DFT results

Formula & System & Functional & Remark & Distance of closest approach (at 1 eV) [Å] & Distance of closest approach (at 3 eV) [Å] & Distance of closest approach (at 10 eV) [Å] & Distance of closest approach (at 30 eV) [Å] & Distance of closest approach (at 100 eV) [Å] & Distance of closest approach (at 300 eV) [Å] \\
\hline
single gas-phase pair of neutral Ar and Zn atoms & lowest state found, head-on (180° c.m. scattering), c.m. energies & scalar-relativistic ωB97M-V & not checked against measurements & 2.317 & 1.922 & 1.546 & 1.253 & 0.949 & 0.711 \\